DFT results

- gaseous Sn(vinyl)2, name: divinyltin: ωB97X-D3(BJ) Hirshfeld charge q(Sn) 0.35 e, Hirshfeld charge on each vinyl ligand -0.18 e
- gas-phase electron-impact dissociative ionization RhClBr2 + e⁻ → Cl⁺ + RhBr2 + 2e⁻: PBE0-D3(BJ)//ωB97X-D3(BJ) (remark: not checked against measurements; a ground state's spin is unsure) thermochemical threshold at 0 K 15.11 eV
- wurtzite GaN, complex formed by a Sn atom occupying a Ga lattice site and a vacancy on the N sublattice, total spin moment of 0 μB in the +2 charge state and 1 μB in the +1 charge state: DD-r²SCAN + one-dimensional multiphonon theory with HSE06 coupling (remark: from an extrapolated curve; such values missed their lab check badly, and real capture can be far faster) direct multiphonon-emission cross section for conduction-band electron capture at room temperature, q = +2 1.1e-14 cm²
- O1 Zn1 (P63mc, #186), inversion boundary (IDB* model) with (10-10) boundary plane, p = 2×10²⁰ cm⁻³: r2SCAN (remark: not checked against measurements) fault energy per unit area 166 mJ/m²
- alpha-Al2O3 (R-3c, #167), complex formed by a Ge atom occupying an Al lattice site and an interstitial H atom, charge 0, atom: Ge with 1 H at 1.48 Å and 6 O at 2.02 to 2.04 Å, part of the defect: r2SCAN Ge Bader charge q (ground state) 2.21 e
- B2 Ru5 Ta3 (P4/mbm, #127), after r2SCAN structural relaxation: LAK + Boltzmann transport with a constant mean free path (remark: the same calculation in r2SCAN missed its lab check; so anisotropic that a polycrystal's value can lie far from the mean) weak-field ordinary Hall coefficient at 295 K with the magnetic field along the a axis -7.50 ×10⁻¹⁰ m³/C, low-field ordinary Hall coeff. (295 K, B ∥ c, n-type negative) 88.1 ×10⁻¹⁰ m³/C, orientation-averaged normal Hall coefficient at 295 K (low field, negative for n-type conduction) 24.4 ×10⁻¹⁰ m³/C
- α-quartz SiO2, complex formed by a N atom occupying an O lattice site and an interstitial Cu atom, charge -1, spin 1/2, about C1 symmetry, nucleus: O with 2 Si at 1.61 to 1.62 Å, 3.11 Å from the atom with the most spin: PBEsol on HSE06 geometries (remark: this charge is never the stable one) isotropic hyperfine parameter a for ¹⁷O -9.22 MHz, axial component of the ¹⁷O hyperfine tensor, (A∥ − A_iso)/2 -0.90 MHz, ¹⁷O quadrupole coupling constant -5.38 MHz, ∫(ρ↑ − ρ↓) dV over the atom's Voronoi cell 0.011 electrons
- amorphous InGaZnO4 of low density (5.53 g/cm³), In atom (bonded to 5 O; 2.99 Å from the defect) at interstitial H (charge +1; as a hydroxyl; nearest metals In at 2.6 Å, Ga at 2.6 Å, In at 3.0 Å, Ga at 3.0 Å and Zn at 3.5 Å): r2SCAN (remark: not checked against measurements; a learned potential made the glass; includes a lasting rearrangement of the glass; without the cell's charged background, about 0.2 eV higher per unit of positive charge; with the core hole its sign may differ) In 1s binding energy shift without final-state effects, relative to the In average in the defect-free film 0.14 eV, ΔEB(In 1s, initial state) with respect to the same site in the defect-free cell 0.00 eV